| Formula | System | Functional | Remark | Ratio of mid-film to bulk polar displacement along the bulk polar direction [%] | Magnitude of the cation off-centring relative to the anions, parallel to the surface, at the centre of the film [Å] | Relative cation–anion displacement at the centre of the film (positive for cations shifted towards the positive surface) [Å] |
|---|---|---|---|---|---|---|
| free-standing (111) slab of polar orthorhombic (Pca21) Hf0.5Zr0.5O2 with 5 cation layers | polar axis along c, alternating Hf and Zr planes, clean surfaces | r²SCAN+rVV10 | not checked against measurements | 77 | 0.223 | 0.063 |
| free-standing (101) slab of polar orthorhombic (Pca21) HfO2 with 8 cation layers | clean slab at +1.5% equibiaxial strain, polar axis along [001] | r²SCAN+rVV10 | not checked against measurements; it may have no barrier to the lower form; only metastable | 52 | 0.150 | 0.059 |
| free-standing (011) slab of polar orthorhombic (Pca21) ZrO2 with 8 cation layers | bulk P ∥ c, 1×2 cell, 1 × [F⁻(ads) on the +P face, substitutional F_O on the −P face] per 76 Å² cell | r²SCAN+rVV10 | not checked against measurements; it may have no barrier to the lower form; only metastable | 57 | 0.100 | 0.134 |